DFT results

Within HSE06, Ba6HgSn3Ta2O18 (space group I4/m) is found to have a calculated direct band gap of 2.38 eV and a bandgap calculated with spin–orbit coupling (SOC) of 2.33 eV. Within HSE06, PbAl2S4 (space group I4) is found to have a calculated direct band gap of 3.31 eV. Within HSE06, HgPSeS2 (space group P-1) is found to have a calculated direct band gap of 2.48 eV. ZnSiP2S8 (space group P-42m) was studied in HSE06, where its calculated direct band gap equals 2.51 eV.